r2SCAN predicts that a complex of substitutional In on the Zn site and substitutional Li on the Zn site (In_Zn–Li_Zn) in wurtzite zinc oxide in P63mc (q = 0) has an O Bader charge (one atom, 1.2 Å from the defect center) of -1.27 e, an O Bader charge (one atom, 2.0 Å from the defect center) of -1.30 e, an average net Bader charge of 2 oxygen atoms at a distance of 2.7 Å from the defect centre of -1.27 e, a Zn Bader charge (one atom, 2.8 Å from the defect center) of 1.26 e, an average net Bader charge of 2 oxygen atoms at a distance of 3.1 Å from the defect centre of -1.29 e and an O Bader charge (one atom, 3.5 Å from the defect center) of -1.27 e.
r2SCAN gives a complex of substitutional Mo on the In site and interstitial O (Mo_In–O_i) in c-indium oxide (charge state +1, at the In site coordinated by 6 O at 2.13–2.23 Å) an O Bader charge (one atom, 4.0 Å from the defect center) of -1.28 e.
r2SCAN gives Ti on Zr's site next to interstitial F in monoclinic ZrO2 in P21/c (charge -1, atom: O with 3 Zr at 2.10 to 2.20 Å and 1 Ti at 2.56 Å, 2.6 Å from the defect) a ground-state Bader charge of O of -1.32 e and a Bader charge difference Δq of O (defective minus pristine crystal) of 0.04 e.
r2SCAN gives B on Mg's site next to B on Mg's site in MgO in Fm-3m (charge 0, atom: O with 1 B at 1.49 Å and 4 Mg at 1.98 to 2.29 Å, 1.5 Å from the defect) (remark: leaves out electrons in basins with no nucleus) a ground-state Bader charge of O of -1.64 e and a Bader charge difference Δq of O (defective minus pristine crystal) of 0.03 e.
r2SCAN predicts that a complex of substitutional Ba on the Hf site and F at an interstitial site (Ba_Hf–F_i) in m-hafnium oxide (charge -3, on the O site with 3 Hf at 2.04 to 2.14 Å, atom: O with 3 Hf at 1.97 to 2.81 Å, 2 O at 2.36 to 2.54 Å, 1 F at 2.47 Å and 1 Ba at 2.51 Å, part of the defect) has a ground-state Bader charge of O of -1.28 e.
r²SCAN on r²SCAN+rVV10 geometries predicts that a surface O atom (bonded to Si, and to Sr of the adsorbate; 0.3 Å below the adsorbate-free surface's top heavy atom) beside reacted Sr(C5Me5)2 (split into C10H15Sr (on O) and C10H16 (with H from the slab, with no bond to the surface)) on hydroxylated α-cristobalite SiO2(101) (single silanols, 4.9 OH/nm²) (surface coverage 0.61 nm⁻²) (remark: other products may be lower) has a Bader charge on O in the ground state of -1.58 e and a final-state partial charge on O from Bader analysis, including the charge of the core hole of -0.87 e.
r2SCAN gives a complex of substitutional Be on the Ga site and Li at an interstitial site (Be_Ga–Li_i) in monoclinic gallium oxide (charge 0, on the Ga site with 4 O at 1.84 to 1.87 Å, atom: O with 1 Be at 1.59 Å, 1 Li at 1.79 Å and 2 Ga at 1.97 Å, 1.6 Å from the defect) a ground-state Bader charge of O of -1.48 e and a Bader charge difference Δq of O (defective minus pristine crystal) of -0.18 e.
r²SCAN on r²SCAN+rVV10 geometries predicts that an O atom (in OH; bonded to H, and to 3 La of the surface; donating an H bond to O) of reacted H2O2 (split into 2 × OH (on La)) on bare hexagonal La2O3(0001) (coverage 0.83 per nm²) (remark: other products may be lower; a little less sure, as it converged slowly) has a final-state partial charge on O from Bader analysis, including the charge of the core hole of -0.84 e and an increase in the adsorbate's Bader electron population with the core hole (an overestimate of the charge transfer) of 0.28.
r²SCAN on r²SCAN+rVV10 geometries predicts that a surface O atom (bonded to 3 Al, and to Si of the adsorbate; 0.1 Å above the adsorbate-free surface's top heavy atom) beside intact adsorbed SiF2 on bare α-Al2O3(0001) (coverage 0.73 per nm²) (remark: partly dissociated, with a bond stretched by over 18%; at best metastable, as a reacted form is lower) has a Bader charge on O in the ground state of -1.68 e and a final-state partial charge on O from Bader analysis, including the charge of the core hole of -0.98 e.
r²SCAN on r²SCAN+rVV10 geometries gives a surface O atom (bonded to 2 Ti, and to Ti of the adsorbate; level with the adsorbate-free surface's top heavy atom; one of 2 alike) beside the adsorbed product of the step TiCl4 → TiCl3* + Cl* on bare (110) surface of rutile TiO2 (surface coverage 0.87 nm⁻²) (remark: the product may have lower forms) a Bader charge on O in the ground state of -1.14 e and a final-state partial charge on O from Bader analysis, including the charge of the core hole of -0.76 e.
r²SCAN on r²SCAN+rVV10 geometries gives a surface O atom (bonded to 2 H and Ga; donating 2 H bonds to O; level with the adsorbate-free surface's top heavy atom) beside reacted hexafluoroacetylacetone (enol) (split into C5HF6O2 (with no bond to the surface) and H (on O)) on GaN(0001) with 0.75 ML OH and 0.25 ML H2O together capping every top Ga atom (surface coverage 0.95 nm⁻²) (remark: the slab has an unscreened polarization field; the surface is metastable, as it has a lower form; other products may be lower) a Bader charge on O in the ground state of -1.36 e and a final-state partial charge on O from Bader analysis, including the charge of the core hole of -0.83 e.
r²SCAN on r²SCAN+rVV10 geometries gives a surface O atom (bonded to H and 3 Cu; donating an H bond to O, donating an H bond to S; 0.1 Å below the adsorbate-free surface's top heavy atom) beside reacted MeSO3H (split into CH3O3S (on Cu) and H (on O)) on bare Cu2O(111) (coverage 0.81 per nm²) (remark: another termination may be more stable; the surface is metastable, as it has a lower form; includes a rearrangement of the slab; other products may be lower) a Bader charge on O in the ground state of -1.24 e and a final-state partial charge on O from Bader analysis, including the charge of the core hole of -0.83 e.
r2SCAN predicts that a complex of a Zr vacancy defect and H at an interstitial site (Vac_Zr–H_i) in zircon (ZrSiO4) (q = -3) has an O Bader charge (one atom, 1.5 Å from the defect center) of -1.50 e, an average net Bader charge of 2 oxygen atoms at a distance of 2.2 Å from the defect centre of -1.47 e, an O Bader charge (one atom, 2.4 Å from the defect center) of -1.47 e, an average net Bader charge of 2 oxygen atoms at a distance of 2.5 Å from the defect centre of -1.45 e, an O Bader charge (one atom, 2.8 Å from the defect center) of -1.44 e and a Si Bader charge (one atom, 2.8 Å from the defect center) of 3.19 e.